First-principles data

K3UCl7 in Cm by r2SCAN+U -> ΔHf -2.19 eV atom⁻¹
Rb2Sm2US6 in C2/m by r2SCAN+rVV10 -> ΔHf -2.04 eV atom⁻¹
KHgF in P4/nmm by r2SCAN+rVV10 -> ΔHf -1.87 eV atom⁻¹
iridium(III) selenide in R-3c by r2SCAN -> ΔHf -0.33 eV atom⁻¹